Relaxed structures from a DFT study of one V atom on free-standing monolayer h-BN with a 21.8° tilt boundary of pentagons and heptagons, with N-N bonds

They can include metastable forms and reference structures, such as a clean host or a free molecule. Learned potentials proposed many of the starting structures, and made any amorphous part.

A slab (B48N48V, net moment 3 μB), relaxed in r2SCAN+rVV10:
97
Lattice="13.253 0 0 0 19.338 0 0 0 14" pbc="T T F"
N 9.554 19.327 5.715
B 10.416 1.097 5.842
B 10.416 18.219 5.833
N 11.789 0.705 5.887
N 11.789 18.611 5.88
N 5.171 0.703 5.962
B 3.806 1.104 5.996
B 3.806 18.213 6.002
N 5.171 18.614 5.966
N 2.937 19.328 6.019
B 8.161 19.327 5.976
N 0.954 1.369 6.129
N 7.595 1.355 6.13
B 6.19 1.681 6.143
B 12.799 1.685 6.106
N 3.3 2.4 6.094
N 9.926 2.389 6.066
N 3.3 16.918 6.1
N 9.926 16.926 6.053
B 6.19 17.636 6.141
B 12.8 17.631 6.102
N 0.954 17.948 6.133
N 7.595 17.961 6.126
B 1.506 19.328 6.117
B 1.868 2.527 6.224
B 8.503 2.517 6.218
B 1.868 16.79 6.226
B 8.503 16.798 6.208
N 5.689 3.057 6.317
N 12.309 3.062 6.294
B 4.278 3.413 6.341
B 10.898 3.404 6.335
B 4.278 15.904 6.339
B 10.898 15.911 6.322
N 5.689 16.259 6.313
N 12.309 16.254 6.285
N 1.401 3.865 6.472
N 8.032 3.852 6.501
B 13.241 4.136 6.537
B 6.621 15.183 6.549
B 13.241 15.179 6.529
N 1.401 15.451 6.468
N 8.032 15.463 6.488
B 6.621 4.132 6.559
N 3.794 4.729 6.643
N 3.794 14.587 6.637
N 10.418 14.596 6.648
N 10.418 4.718 6.662
B 2.357 4.928 6.717
B 8.984 4.919 6.741
B 2.357 14.387 6.711
B 8.984 14.395 6.727
N 6.151 5.472 6.848
N 12.774 5.474 6.837
N 6.151 13.843 6.837
N 12.774 13.841 6.827
B 4.746 5.786 6.904
B 11.369 5.781 6.909
B 4.745 13.529 6.895
B 11.369 13.534 6.897
N 1.878 6.23 7.084
N 8.505 6.224 7.104
B 0.456 6.525 7.136
B 7.084 6.523 7.149
B 0.456 12.79 7.125
B 7.084 12.792 7.137
N 1.877 13.084 7.074
N 8.505 13.09 7.089
N 4.28 7.119 7.218
N 10.905 7.115 7.224
N 4.28 12.196 7.21
N 10.905 12.2 7.213
B 2.853 7.248 7.389
B 9.479 7.244 7.399
N 13.226 7.872 7.448
B 5.191 8.256 7.417
B 11.816 8.255 7.415
B 5.191 11.059 7.411
B 11.815 11.06 7.409
N 6.6 11.444 7.447
N 13.226 11.443 7.44
B 2.852 12.068 7.379
B 9.479 12.071 7.387
N 6.6 7.871 7.456
N 4.64 9.658 7.556
N 11.265 9.658 7.553
N 2.368 8.482 7.849
B 0.969 8.829 7.786
B 7.596 8.829 7.79
B 3.2 9.658 7.79
B 9.826 9.658 7.79
B 0.969 10.488 7.781
B 7.597 10.488 7.785
N 2.368 10.835 7.842
N 8.995 10.835 7.845
N 8.995 8.482 7.852
V 2.682 0.016 8.285

A slab (B48N48V, net moment 3 μB), relaxed in r2SCAN+rVV10:
97
Lattice="13.253 0 0 0 19.338 0 0 0 14" pbc="T T F"
N 2.927 19.33 5.703
N 9.548 19.332 5.711
B 3.789 1.097 5.85
B 10.408 1.105 5.839
B 3.789 18.22 5.82
N 5.161 0.704 5.893
N 11.784 0.716 5.931
B 10.395 18.231 5.928
N 5.161 18.613 5.875
N 9.921 2.398 6.038
N 3.299 16.927 6.043
N 11.777 18.629 6.05
B 1.536 19.329 5.975
B 8.151 19.332 5.969
N 0.964 1.351 6.149
N 7.587 1.357 6.113
B 6.177 1.675 6.12
N 3.297 2.384 6.095
N 9.917 16.935 6.127
B 6.176 17.644 6.117
N 0.973 17.965 6.116
N 7.585 17.969 6.138
B 12.812 1.683 6.155
B 1.873 2.512 6.246
B 8.495 2.52 6.202
B 1.877 16.8 6.206
B 12.824 17.645 6.221
N 5.683 3.05 6.325
N 12.312 3.055 6.323
B 10.898 3.402 6.341
B 4.272 15.919 6.336
N 5.684 16.267 6.312
B 8.489 16.807 6.251
B 4.271 3.394 6.369
B 10.895 15.924 6.408
N 12.31 16.269 6.372
N 1.402 3.845 6.532
N 8.027 3.851 6.498
N 1.402 15.471 6.512
N 8.024 15.472 6.527
B 6.615 4.124 6.569
B 13.244 4.127 6.581
B 6.613 15.194 6.573
B 13.245 15.192 6.596
N 3.79 4.708 6.698
N 10.417 4.714 6.673
B 8.981 4.916 6.744
N 3.79 14.606 6.671
N 10.415 14.607 6.71
B 2.355 4.911 6.772
B 2.355 14.404 6.751
B 8.978 14.406 6.774
N 6.146 5.463 6.869
N 12.774 5.466 6.871
B 4.741 5.773 6.939
B 11.368 5.776 6.929
B 4.74 13.543 6.924
N 6.145 13.853 6.866
N 12.774 13.854 6.884
B 11.368 13.544 6.951
N 1.875 6.219 7.125
N 8.502 6.221 7.106
N 1.876 13.098 7.113
N 8.5 13.099 7.123
B 0.455 6.518 7.167
B 7.081 6.517 7.156
N 4.277 7.11 7.242
N 10.904 7.112 7.235
N 4.277 12.206 7.231
N 10.903 12.207 7.249
B 0.455 12.799 7.166
B 7.079 12.8 7.162
B 2.85 7.241 7.411
B 9.476 7.242 7.4
B 5.187 8.253 7.425
B 11.814 8.253 7.427
B 5.186 11.064 7.422
B 11.813 11.064 7.432
B 2.85 12.075 7.401
B 9.475 12.076 7.413
N 6.597 7.868 7.455
N 13.223 7.869 7.465
N 6.596 11.449 7.459
N 13.224 11.449 7.463
N 4.638 9.658 7.559
N 11.264 9.659 7.564
N 8.991 8.482 7.844
B 0.967 8.829 7.791
B 7.593 8.829 7.783
B 3.197 9.659 7.79
B 9.823 9.658 7.791
B 0.968 10.488 7.788
B 7.592 10.488 7.785
N 2.366 10.835 7.846
N 8.99 10.834 7.849
N 2.366 8.483 7.851
V 11.658 18.451 8.297

A slab (B48N48V, net moment 3 μB), relaxed in r2SCAN+rVV10:
97
Lattice="13.253 0 0 0 19.338 0 0 0 14" pbc="T T F"
V 2.173 19.317 4.844
N 2.931 19.324 6.927
N 9.556 19.323 7.035
B 3.8 1.101 7.117
B 3.8 18.208 7.112
N 5.165 0.7 7.197
N 11.793 0.7 7.208
B 10.42 1.092 7.164
B 10.42 18.217 7.162
N 5.166 18.609 7.194
N 11.793 18.608 7.207
B 1.501 19.324 7.186
B 8.163 19.323 7.297
N 0.965 1.356 7.44
B 6.185 1.668 7.444
B 12.808 1.673 7.438
N 3.302 2.377 7.389
N 9.927 2.38 7.402
N 3.302 16.931 7.381
N 9.927 16.928 7.396
B 6.185 17.64 7.441
B 12.808 17.636 7.434
N 0.965 17.953 7.436
N 7.592 1.345 7.457
B 1.873 2.508 7.544
B 1.873 16.8 7.537
B 8.502 16.802 7.549
N 7.592 17.963 7.454
B 8.502 2.506 7.554
N 5.688 3.041 7.649
N 12.313 3.046 7.645
N 5.688 16.267 7.642
N 12.313 16.262 7.638
B 4.276 3.386 7.682
B 10.902 3.39 7.68
B 4.276 15.921 7.674
B 10.902 15.918 7.674
N 1.406 3.839 7.842
N 8.032 3.838 7.843
N 1.406 15.469 7.834
N 8.032 15.469 7.835
B 6.62 4.115 7.901
B 13.246 4.117 7.897
B 6.62 15.193 7.893
B 13.246 15.191 7.89
N 3.795 4.699 8.016
N 10.42 4.704 8.01
N 3.795 14.608 8.007
N 10.42 14.603 8.002
B 2.359 4.904 8.084
B 8.985 4.905 8.082
B 2.359 14.404 8.076
B 8.985 14.402 8.074
N 6.151 5.454 8.195
N 12.777 5.457 8.192
B 11.372 13.54 8.246
N 6.151 13.853 8.187
N 12.778 13.851 8.184
B 4.745 5.764 8.257
B 11.372 5.767 8.253
B 4.745 13.543 8.25
N 1.88 6.212 8.437
N 8.505 6.213 8.435
N 1.88 13.096 8.429
N 8.505 13.095 8.428
B 0.458 6.511 8.479
B 7.085 6.51 8.48
N 10.908 12.203 8.549
B 0.458 12.797 8.473
B 7.085 12.798 8.473
N 4.282 7.103 8.556
N 10.908 7.106 8.554
N 4.282 12.205 8.55
B 2.854 7.235 8.721
B 9.48 7.236 8.72
B 5.191 8.247 8.738
B 11.818 8.248 8.738
B 5.191 11.061 8.734
B 11.818 11.06 8.735
B 2.854 12.073 8.715
B 9.48 12.072 8.714
N 6.601 7.862 8.773
N 13.227 7.863 8.773
N 6.601 11.446 8.769
N 13.227 11.446 8.769
N 4.642 9.654 8.869
N 11.268 9.654 8.871
B 0.971 8.825 9.094
B 7.597 8.825 9.094
B 3.201 9.655 9.097
B 9.828 9.655 9.098
B 0.971 10.484 9.092
B 7.597 10.484 9.092
N 2.37 8.479 9.156
N 8.995 8.479 9.156
N 2.37 10.831 9.153
N 8.995 10.83 9.154

A slab (B48N48V, net moment 3 μB), relaxed in r2SCAN+rVV10:
97
Lattice="13.253 0 0 0 19.338 0 0 0 14" pbc="T T F"
V 12.402 15.872 5.095
N 2.923 0.016 6.769
N 9.544 0.015 6.775
N 11.78 0.729 6.949
B 3.785 1.122 6.906
B 10.407 1.121 6.911
B 3.784 18.246 6.898
B 10.405 18.246 6.887
N 11.78 18.641 6.935
B 1.529 0.017 7.027
B 8.149 0.014 7.039
N 5.157 0.729 6.957
N 5.156 18.638 6.953
N 3.292 2.409 7.143
N 3.293 16.956 7.126
N 9.911 16.956 7.114
B 12.808 17.677 7.126
N 0.957 1.376 7.188
N 7.583 1.374 7.205
B 6.173 1.696 7.195
B 12.8 1.696 7.184
N 9.917 2.407 7.155
B 6.172 17.668 7.18
N 0.962 17.992 7.177
N 7.581 17.99 7.188
B 1.866 2.536 7.29
B 8.491 2.533 7.305
B 10.877 15.929 7.347
N 12.306 16.281 7.307
B 1.87 16.829 7.267
B 8.487 16.829 7.271
N 5.679 3.071 7.397
N 12.305 3.07 7.393
B 4.266 3.417 7.427
B 10.893 3.416 7.432
B 4.267 15.945 7.403
N 5.678 16.291 7.372
N 1.396 3.868 7.582
N 8.022 3.866 7.594
B 6.61 4.143 7.649
B 13.237 4.144 7.642
B 6.609 15.216 7.616
B 13.247 15.196 7.575
N 1.4 15.493 7.555
N 8.021 15.492 7.553
N 3.786 14.629 7.728
N 10.408 14.622 7.71
N 3.785 4.731 7.756
N 10.411 4.73 7.762
B 2.349 4.933 7.826
B 8.975 4.932 7.834
B 2.352 14.425 7.796
B 8.971 14.424 7.79
N 6.141 5.484 7.942
N 12.768 5.483 7.939
N 6.141 13.876 7.911
N 12.767 13.87 7.901
B 4.736 5.795 8.001
B 11.362 5.794 8.003
B 4.736 13.565 7.973
B 11.36 13.56 7.961
N 1.87 6.24 8.181
N 8.496 6.24 8.186
B 0.449 6.538 8.226
B 7.075 6.538 8.229
B 0.449 12.818 8.198
B 7.074 12.822 8.201
N 1.87 13.119 8.151
N 8.495 13.119 8.153
N 4.272 7.133 8.301
N 10.898 7.132 8.303
N 4.272 12.228 8.279
N 10.897 12.227 8.276
B 2.844 12.098 8.444
B 9.469 12.097 8.444
B 2.844 7.264 8.467
B 9.471 7.263 8.47
N 6.591 7.89 8.521
N 13.218 7.89 8.52
B 5.181 8.275 8.483
B 11.808 8.275 8.484
B 5.181 11.087 8.47
B 11.808 11.085 8.469
N 6.591 11.472 8.504
N 13.217 11.471 8.504
N 4.632 9.682 8.611
N 11.258 9.681 8.612
B 0.961 8.852 8.841
B 7.587 8.853 8.841
B 3.191 9.682 8.84
B 9.818 9.682 8.841
B 0.961 10.511 8.833
B 7.587 10.512 8.833
N 2.36 8.506 8.904
N 8.986 8.507 8.905
N 2.359 10.858 8.891
N 8.986 10.859 8.892

A slab (B48N48V, net moment 3 μB), relaxed in r2SCAN+rVV10:
97
Lattice="13.253 0 0 0 19.338 0 0 0 14" pbc="T T F"
V 13.143 18.552 5.021
N 2.925 0.01 6.741
N 9.562 0.007 6.801
B 10.421 18.232 6.841
N 11.829 18.633 6.843
B 3.786 1.117 6.902
B 3.784 18.246 6.928
B 1.513 0.019 6.98
N 5.163 0.726 6.976
B 10.418 1.105 7.029
N 5.162 18.634 6.994
B 8.164 0.004 7.084
N 11.793 0.726 7.066
N 9.937 16.947 7.115
B 6.179 1.685 7.249
N 3.301 2.407 7.165
N 3.299 16.959 7.209
B 6.179 17.667 7.226
N 7.596 17.982 7.216
N 0.968 1.385 7.256
N 7.592 1.357 7.286
B 12.819 1.698 7.295
N 9.928 2.378 7.33
B 1.878 2.535 7.35
B 8.505 16.824 7.3
B 12.817 17.637 7.269
N 0.964 17.984 7.288
B 8.499 2.513 7.43
N 5.688 16.293 7.442
B 1.88 16.827 7.39
N 5.689 3.062 7.456
N 12.314 3.056 7.544
B 4.275 3.409 7.475
B 10.9 15.943 7.478
B 4.274 15.952 7.495
N 12.31 16.29 7.514
B 10.902 3.394 7.595
N 8.036 15.496 7.618
N 8.031 3.849 7.708
N 1.407 3.863 7.67
B 6.618 4.131 7.732
B 6.621 15.222 7.69
N 1.405 15.503 7.708
B 13.25 4.133 7.764
N 3.796 4.723 7.821
N 3.795 14.64 7.844
N 10.42 14.636 7.822
B 13.248 15.221 7.767
N 10.421 4.711 7.905
B 2.361 4.928 7.902
B 2.36 14.435 7.932
B 8.984 14.429 7.874
B 8.984 4.915 7.955
N 6.151 5.474 8.019
N 6.152 13.883 7.995
N 12.778 5.473 8.057
B 4.746 5.786 8.07
B 11.373 5.781 8.126
B 4.746 13.573 8.074
B 11.372 13.572 8.088
N 12.778 13.883 8.051
N 8.506 13.123 8.233
N 1.881 6.235 8.26
N 8.505 6.229 8.286
B 0.46 6.532 8.319
B 7.084 6.529 8.311
B 0.46 12.826 8.329
B 7.085 12.825 8.278
N 1.881 13.127 8.283
N 4.283 7.127 8.367
N 10.908 7.123 8.407
N 4.283 12.234 8.377
N 10.909 12.232 8.378
B 2.856 7.26 8.536
B 5.191 11.088 8.548
B 9.479 12.1 8.527
B 9.479 7.256 8.562
N 6.6 7.885 8.591
N 13.229 7.886 8.605
B 5.191 8.271 8.551
B 11.818 8.27 8.575
B 11.818 11.088 8.568
N 6.601 11.473 8.573
N 13.228 11.473 8.612
B 2.856 12.101 8.552
N 4.644 9.68 8.682
N 11.269 9.68 8.698
B 0.974 8.85 8.916
B 7.595 8.85 8.905
B 3.204 9.679 8.913
B 9.826 9.681 8.914
B 0.974 10.509 8.922
B 7.596 10.51 8.894
N 2.372 8.504 8.97
N 8.994 8.506 8.975
N 2.373 10.855 8.979
N 8.994 10.857 8.958

A slab (B48N48V, net moment 3 μB), relaxed in r2SCAN+rVV10:
97
Lattice="13.253 0 0 0 19.338 0 0 0 14" pbc="T T F"
V 13.133 0.789 5.018
N 2.925 19.329 6.744
N 11.829 0.706 6.844
B 10.42 1.107 6.845
N 9.561 19.332 6.804
B 3.785 1.093 6.932
B 3.786 18.221 6.905
N 5.162 0.704 6.998
B 10.418 18.233 7.029
N 5.163 18.613 6.979
B 1.513 19.32 6.983
N 9.936 2.391 7.12
N 11.793 18.612 7.066
B 8.163 19.334 7.087
N 7.595 1.356 7.221
B 6.179 1.671 7.231
N 3.299 2.38 7.211
N 3.301 16.931 7.168
N 0.964 1.354 7.289
B 12.817 1.701 7.269
B 8.505 2.514 7.306
N 9.928 16.96 7.327
B 12.819 17.64 7.295
B 6.179 17.653 7.251
N 0.968 17.953 7.257
N 7.592 17.981 7.288
B 1.88 2.512 7.392
N 5.688 3.045 7.447
B 1.878 16.803 7.351
B 8.499 16.824 7.43
N 12.309 3.048 7.516
B 4.274 3.386 7.499
B 10.9 3.395 7.481
B 4.275 15.929 7.477
N 5.689 16.276 7.458
N 12.314 16.281 7.542
N 8.036 3.842 7.623
B 10.902 15.944 7.593
N 1.405 3.835 7.709
B 6.621 4.117 7.695
B 6.618 15.207 7.733
N 1.407 15.475 7.671
N 8.031 15.489 7.708
B 13.248 4.118 7.77
N 3.794 4.699 7.847
N 10.42 4.703 7.826
N 3.796 14.615 7.823
B 13.25 15.205 7.764
B 2.36 4.903 7.935
B 8.984 4.909 7.879
B 2.361 14.41 7.903
N 10.42 14.627 7.904
N 6.152 5.456 8
N 6.151 13.864 8.021
B 8.984 14.423 7.956
N 12.778 5.455 8.054
B 4.746 5.765 8.078
B 11.372 5.766 8.091
B 4.746 13.552 8.072
B 11.373 13.557 8.126
N 12.778 13.866 8.058
N 8.506 6.215 8.238
N 1.88 6.211 8.286
B 0.46 6.512 8.332
B 7.084 6.513 8.282
B 0.46 12.806 8.32
B 7.084 12.809 8.313
N 1.881 13.103 8.262
N 8.505 13.11 8.287
N 4.282 7.104 8.38
N 10.909 7.106 8.382
N 4.283 12.211 8.37
N 10.908 12.215 8.408
B 9.479 7.239 8.531
B 2.856 12.079 8.538
B 2.856 7.237 8.555
N 6.601 7.865 8.577
N 13.228 7.865 8.615
B 5.191 8.25 8.552
B 11.818 8.251 8.572
B 5.191 11.068 8.553
B 11.818 11.069 8.578
N 6.6 11.454 8.594
N 13.228 11.452 8.608
B 9.479 12.083 8.564
N 4.644 9.658 8.685
N 11.269 9.659 8.701
B 0.974 8.829 8.925
B 7.596 8.828 8.898
B 3.204 9.659 8.916
B 9.826 9.658 8.917
B 0.974 10.489 8.92
B 7.595 10.488 8.908
N 2.372 8.483 8.982
N 8.993 8.482 8.961
N 2.372 10.835 8.973
N 8.994 10.833 8.978

A slab (B48N48V, net moment 3 μB), relaxed in r2SCAN+rVV10:
97
Lattice="13.253 0 0 0 19.338 0 0 0 14" pbc="T T F"
N 2.946 0 5.785
N 9.561 0 5.758
B 3.808 1.108 5.92
B 3.808 18.23 5.919
B 8.167 0 6.042
N 5.18 0.715 5.969
N 11.8 0.714 6.038
B 10.413 1.106 5.951
B 10.413 18.232 5.954
N 5.18 18.623 5.968
N 11.8 18.624 6.041
B 1.556 0 6.059
N 0.988 1.361 6.218
N 7.605 1.362 6.209
B 6.195 1.684 6.206
N 3.317 2.397 6.158
N 9.938 2.398 6.17
N 3.317 16.941 6.156
N 9.938 16.941 6.173
B 6.195 17.654 6.207
N 0.988 17.977 6.218
N 7.605 17.976 6.21
B 12.839 1.688 6.269
B 1.895 2.524 6.317
B 8.51 2.524 6.315
B 1.895 16.814 6.316
B 8.51 16.815 6.318
B 12.839 17.65 6.269
N 5.702 3.059 6.41
N 12.33 3.057 6.441
B 4.291 3.405 6.445
B 4.291 15.932 6.444
N 5.702 16.279 6.41
N 12.33 16.281 6.442
B 10.916 3.404 6.466
B 10.916 15.935 6.468
N 1.421 3.854 6.616
N 8.045 3.856 6.606
N 1.421 15.484 6.615
N 8.044 15.482 6.608
B 0.011 4.132 6.684
B 6.633 4.132 6.664
B 0.011 15.206 6.684
B 6.633 15.206 6.665
N 3.81 4.718 6.778
N 10.436 4.717 6.787
N 3.809 14.619 6.777
N 10.436 14.621 6.788
B 2.375 4.921 6.856
B 8.999 4.92 6.854
B 2.375 14.417 6.854
B 8.999 14.418 6.855
N 6.165 5.472 6.961
N 12.793 5.471 6.972
B 4.76 5.782 7.025
B 11.387 5.781 7.034
B 4.76 13.555 7.024
B 11.387 13.557 7.034
N 6.165 13.866 6.96
N 12.793 13.867 6.972
N 1.895 6.227 7.211
N 8.521 6.227 7.207
N 1.895 13.11 7.21
N 8.521 13.111 7.208
B 0.474 6.526 7.258
B 7.099 6.526 7.251
N 4.296 7.12 7.328
N 10.923 7.119 7.332
N 4.296 12.218 7.327
N 10.923 12.219 7.332
B 0.474 12.812 7.257
B 7.099 12.812 7.251
B 2.869 7.251 7.496
B 9.495 7.25 7.495
N 6.616 7.877 7.546
B 5.206 8.262 7.513
B 11.833 8.262 7.517
B 5.206 11.075 7.512
B 11.833 11.075 7.517
N 6.616 11.46 7.546
B 2.869 12.087 7.495
B 9.495 12.088 7.495
N 13.243 7.877 7.551
N 4.657 9.669 7.646
N 11.284 9.669 7.648
N 13.243 11.46 7.551
N 2.385 8.493 7.934
N 9.011 8.493 7.93
B 0.986 8.839 7.874
B 7.612 8.839 7.869
B 3.217 9.669 7.876
B 9.843 9.669 7.875
B 0.986 10.498 7.873
B 7.612 10.498 7.869
N 2.385 10.845 7.933
N 9.011 10.845 7.93
V 11.657 0.005 8.242

A slab (B48N48V, net moment 5 μB), relaxed in r2SCAN+rVV10:
97
Lattice="13.253 0 0 0 19.338 0 0 0 14" pbc="T T F"
V 12.893 0.077 5.07
N 11.744 1.362 5.862
N 11.865 18.166 6.058
N 9.637 0.017 6.407
B 10.429 1.245 6.407
B 10.483 18.171 6.459
B 12.698 1.934 6.725
N 2.91 19.332 6.687
B 3.781 1.108 6.765
N 0.874 1.396 6.772
B 12.784 17.445 6.847
B 1.484 19.317 6.793
B 8.255 0.003 6.873
N 5.158 0.718 6.85
N 3.279 2.41 6.934
B 3.788 18.233 6.88
N 5.164 18.628 6.917
B 1.843 2.547 7.038
N 0.935 17.92 6.982
N 7.618 1.337 7.12
B 6.199 1.665 7.106
N 3.304 16.947 7.148
N 9.961 16.983 7.09
N 7.638 18.001 7.114
N 9.925 2.365 7.153
B 6.213 17.684 7.158
B 8.512 2.487 7.336
N 5.687 3.041 7.322
B 4.269 3.399 7.298
B 1.876 16.799 7.254
B 8.541 16.849 7.285
N 5.709 16.311 7.415
N 12.293 3.105 7.467
B 10.871 3.387 7.523
N 1.391 3.857 7.465
B 10.899 15.947 7.464
B 4.293 15.954 7.46
N 12.322 16.219 7.455
N 1.416 15.482 7.636
N 8.056 15.524 7.649
N 8.026 3.807 7.701
B 6.616 4.099 7.664
B 13.24 4.14 7.702
N 3.79 4.71 7.656
B 2.353 4.914 7.748
B 6.642 15.242 7.691
N 3.81 14.641 7.811
B 0.007 15.189 7.762
N 10.401 4.676 7.947
N 6.147 5.446 7.948
B 2.374 14.428 7.901
B 8.991 14.447 7.917
N 10.423 14.649 7.871
B 8.967 4.877 7.98
B 4.743 5.767 7.953
B 4.762 13.575 8.047
N 6.167 13.895 7.986
N 12.775 5.454 8.076
B 11.375 13.58 8.135
N 12.787 13.87 8.103
B 11.362 5.744 8.168
N 1.88 6.211 8.168
N 8.493 6.195 8.299
B 0.46 6.516 8.288
B 7.075 6.5 8.274
N 4.282 7.108 8.255
N 4.293 12.23 8.335
B 7.092 12.831 8.268
N 1.893 13.123 8.278
N 8.512 13.132 8.256
N 10.903 7.092 8.44
B 2.857 7.239 8.435
N 10.913 12.232 8.408
B 0.47 12.815 8.35
N 6.595 7.863 8.529
B 5.191 8.252 8.464
B 5.198 11.08 8.49
N 6.605 11.469 8.524
B 2.868 12.092 8.521
B 9.481 12.098 8.531
B 9.469 7.226 8.566
N 13.229 7.868 8.581
B 11.814 8.247 8.579
N 4.65 9.665 8.6
B 11.821 11.079 8.58
N 13.235 11.459 8.62
N 11.269 9.663 8.693
B 7.587 8.835 8.84
B 3.212 9.66 8.836
B 7.593 10.497 8.832
N 2.38 8.482 8.882
N 8.983 8.491 8.93
B 0.982 8.832 8.866
B 9.821 9.664 8.881
B 0.985 10.49 8.892
N 2.385 10.837 8.928
N 8.989 10.84 8.914

A slab (B48N48V, net moment 1 μB), relaxed in r2SCAN+rVV10:
97
Lattice="13.253 0 0 0 19.338 0 0 0 14" pbc="T T F"
V 12.886 19.259 5.066
N 11.745 17.979 5.872
N 11.864 1.176 6.05
B 10.428 18.095 6.414
N 9.636 19.322 6.409
B 10.482 1.17 6.455
N 2.909 0.007 6.687
B 12.699 17.407 6.734
B 1.482 0.023 6.792
B 12.782 1.896 6.841
N 0.875 17.943 6.78
B 3.78 18.232 6.77
B 8.254 -0.001 6.875
N 5.163 0.712 6.917
B 3.786 1.107 6.878
N 3.278 16.931 6.943
N 5.157 18.622 6.854
N 0.933 1.42 6.979
B 1.842 16.794 7.047
N 7.636 1.339 7.112
N 3.303 2.393 7.143
N 9.959 2.358 7.085
B 6.198 17.676 7.112
N 7.617 18.003 7.125
B 6.212 1.656 7.155
B 1.874 2.541 7.249
N 9.925 16.976 7.161
B 8.54 2.492 7.281
B 4.268 15.942 7.307
N 5.686 16.299 7.329
B 8.511 16.853 7.343
N 5.708 3.03 7.41
N 12.32 3.122 7.448
B 4.292 3.386 7.455
B 10.898 3.395 7.457
N 1.39 15.484 7.476
B 10.87 15.955 7.532
N 12.293 16.236 7.475
N 8.055 3.817 7.643
N 1.415 3.859 7.63
B 6.641 4.099 7.685
N 3.789 14.631 7.666
B 6.615 15.242 7.672
B 13.24 15.2 7.712
N 8.025 15.534 7.708
B 0.005 4.152 7.756
N 3.809 4.7 7.805
B 2.353 14.427 7.758
N 10.422 4.692 7.864
B 2.373 4.912 7.894
B 8.99 4.894 7.911
N 6.165 5.446 7.98
B 4.76 5.766 8.041
B 4.742 13.573 7.961
N 6.146 13.895 7.956
B 8.967 14.464 7.988
N 10.401 14.665 7.956
N 12.786 5.471 8.096
B 11.374 5.761 8.129
N 12.774 13.887 8.085
N 8.51 6.209 8.25
N 1.879 13.13 8.177
B 11.361 13.597 8.176
N 1.892 6.217 8.272
B 0.469 6.526 8.345
B 7.091 6.51 8.262
N 4.292 7.11 8.33
N 4.281 12.232 8.262
B 0.459 12.825 8.296
B 7.074 12.84 8.28
N 8.492 13.146 8.306
N 10.911 7.109 8.403
B 2.856 12.102 8.442
N 10.902 12.248 8.446
B 2.867 7.248 8.516
B 9.479 7.242 8.526
N 6.604 7.871 8.52
B 5.197 8.26 8.487
B 5.19 11.088 8.467
N 6.594 11.478 8.533
N 13.234 7.881 8.616
B 11.819 8.261 8.577
N 4.649 9.675 8.601
B 11.813 11.094 8.584
N 13.228 11.472 8.587
B 9.468 12.114 8.572
N 11.268 9.677 8.693
B 7.592 8.843 8.83
B 3.211 9.679 8.837
B 7.586 10.505 8.842
N 2.384 8.503 8.926
N 8.988 8.499 8.911
B 0.984 8.849 8.891
B 9.82 9.675 8.882
B 0.981 10.508 8.869
N 8.982 10.849 8.934
N 2.379 10.857 8.887

A slab (B48N48V, net moment 1 μB), relaxed in r2SCAN+rVV10:
97
Lattice="13.253 0 0 0 19.338 0 0 0 14" pbc="T T F"
N 2.385 8.502 5.076
N 8.99 8.499 5.092
B 0.985 8.849 5.11
B 9.821 9.675 5.121
B 0.982 10.508 5.131
N 8.983 10.848 5.068
N 2.381 10.857 5.113
B 7.594 8.843 5.173
B 3.212 9.679 5.164
B 7.588 10.504 5.16
N 11.269 9.677 5.309
N 13.235 7.881 5.386
B 11.821 8.261 5.425
N 4.65 9.675 5.4
B 11.815 11.093 5.418
N 13.23 11.472 5.413
B 9.47 12.114 5.429
B 2.868 7.248 5.486
B 9.481 7.242 5.477
N 6.605 7.871 5.482
B 5.198 8.26 5.515
B 5.191 11.087 5.533
N 6.595 11.477 5.468
N 10.913 7.109 5.601
B 2.857 12.102 5.558
N 10.903 12.248 5.555
N 1.893 6.217 5.731
B 0.47 6.526 5.658
B 7.092 6.509 5.741
N 4.293 7.11 5.672
N 4.282 12.232 5.739
B 0.46 12.825 5.704
B 7.075 12.84 5.721
N 8.493 13.145 5.695
N 8.512 6.209 5.754
N 1.88 13.13 5.823
B 11.363 13.597 5.824
N 12.787 5.471 5.908
B 11.375 5.761 5.875
N 12.775 13.886 5.915
N 6.166 5.445 6.023
B 4.761 5.765 5.961
B 4.744 13.573 6.04
N 6.147 13.895 6.045
B 8.968 14.464 6.013
N 10.402 14.665 6.044
N 10.423 4.692 6.141
B 2.374 4.912 6.109
B 8.991 4.894 6.093
B 0.007 4.152 6.249
N 3.81 4.7 6.199
B 2.354 14.426 6.243
B 6.642 4.099 6.318
N 3.79 14.63 6.335
B 6.616 15.241 6.329
B 13.241 15.2 6.288
N 8.026 15.534 6.293
N 8.056 3.817 6.361
N 1.416 3.859 6.375
B 4.293 3.386 6.549
B 10.899 3.395 6.548
N 1.391 15.483 6.526
B 10.872 15.955 6.468
N 12.294 16.236 6.524
N 5.709 3.03 6.593
N 12.322 3.123 6.557
B 8.541 2.492 6.723
B 4.269 15.942 6.694
N 5.687 16.299 6.672
B 8.512 16.853 6.658
B 6.213 1.656 6.848
B 1.876 2.541 6.755
N 9.926 16.976 6.839
N 7.638 1.339 6.891
N 3.304 2.393 6.861
N 9.96 2.358 6.92
B 6.199 17.675 6.891
N 7.618 18.003 6.877
N 0.934 1.42 7.025
B 1.844 16.793 6.955
B 8.255 -0.002 7.128
N 5.164 0.711 7.088
B 3.788 1.107 7.126
N 3.279 16.93 7.059
N 5.159 18.621 7.15
B 1.484 0.022 7.21
B 12.783 1.895 7.163
N 0.876 17.943 7.223
B 3.781 18.231 7.234
N 2.91 0.007 7.316
B 12.7 17.406 7.267
B 10.483 1.169 7.548
B 10.43 18.095 7.587
N 9.637 19.322 7.593
N 11.865 1.174 7.951
N 11.746 17.977 8.13
V 12.892 19.257 8.932
